DFT results

HSE06 run on O2 Sc2 Te1 (C2/c, monoclinic) finished: calculated band gap = 1.78 eV
r2SCAN+rVV10 run on In9 Se8 (R-3m, rhombohedral) finished: volumetric mass density = 5.17 g/cm3, E_compound − E_competing phases = 79 meV atom⁻¹, cohesive energy = 3.21 eV per atom, N(E_F) = 0.23 per eV per atom
r2SCAN+rVV10 run on Ag2 F6 Te1 (P4_2/mnm, tetragonal) finished: atomic volume = 16.8 Å³ per atom
r2SCAN run on (10-10)-oriented La6 Rh5 surface (P-31c, trigonal) finished: γ_surf = 0.97 J m-2
r2SCAN run on Sr11CaGdBi11Cu12S36 (Pm), (111) surface finished: γ_surf = 0.54 J m-2
r2SCANh run on O4 U1 Zn1 (P2_1/c, monoclinic) finished: calculated band gap = 3.05 eV
r2SCAN run on Zn4PS2Br (I-42m), (101) surface finished: γ_surf = 0.42 J m-2
RPBE run on (0001)-oriented Cd2 Ni6 Sn2 Tl1 surface (P-3m1, trigonal), slab: large (remark: relaxed again to a volume 8% larger than its try's) finished: hydrogen adsorption energy calculated with the RPBE functional = 0.53 eV
HSE06 run on Sr16PdTi15O48 (Fm-3m) finished: calculated band gap including spin-orbit coupling = 3.39 eV, volumetric mass density = 5.26 g/cm3, E_compound − E_competing phases = 0 meV atom⁻¹
r2SCAN run on Ca14 H2 O39 Ti13 (Pm, monoclinic) finished: atomic volume = 11.6 Å³ per atom
r2SCAN+rVV10 run on NaNbTe2 (P-6m2) finished: formation energy = -0.75 eV per atom
r2SCAN run on N8 Sc6 W1 (R-3m, rhombohedral), interstitial He atom finished: ΔM_tot of the cell on adding one He atom = 0.00 Bohr magnetons
r2SCAN run on C21 Si19 (C2, monoclinic) finished: formation energy = -0.21 eV per atom
r2SCAN run on (001)-oriented Ge10 Ir4 Y5 surface (P4/mbm, tetragonal) finished: γ_surf = 1.49 J m-2
r2SCAN run on (0001)-oriented Cr1 Li1 Te2 surface (P-3m1, trigonal), another cut (remark: may be polar) finished: γ_surf = 0.66 J m-2
r2SCAN+rVV10 run on Hf1 Rb2 Te3 (C2/c, monoclinic) finished: calculated band gap = 1.37 eV
r2SCAN+rVV10 run on Li2 S16 Si4 V7 (P1, triclinic) finished: shear modulus G = 37 GPa, tensile modulus = 94 GPa
r2SCAN run on Ba5SrMg2Si4O16 (P2/c), (001) surface finished: γ_surf = 0.85 J m-2
PBEsol run on Ag1 Au2 Zr6 (Fmmm, orthorhombic) finished: atomic volume = 20.5 Å³ per atom
r2SCAN run on Ni1 Pd2 Sn6 (P-3m1, trigonal) finished: calculated band gap = 0.00 eV
r2SCAN run on O6 Sn1 Ta2 (C2, monoclinic) finished: formation energy = -2.65 eV per atom
r2SCAN run on N6 Re3 Ti1 (P6_3/mcm, hexagonal) finished: shear modulus G = 142 GPa, tensile modulus = 355 GPa
r2SCAN+rVV10, against HSE06's band edges run on Al1 I5 Nb1 S2 (C2/m, monoclinic), interstitial H atom finished: defect formation energy of the +1 hydrogen interstitial at the valence band edge with respect to gaseous H2 = 1.09 eV
r2SCAN run on TiRu2OsAl2 (Pmma), (001) surface (remark: on the second side of (001), next to Al and Ru) finished: E_a(N2* dissociation, r2SCAN) = 2.10 eV, r2SCAN E_act for surface dissociation of N2 (gas-phase initial state) = 1.13 eV, dissociative chemisorption energy of N2 with fragments on neighbouring sites at the r²SCAN level = -0.63 eV, N2 dissociation TS energy (r2SCAN) = 1.130 eV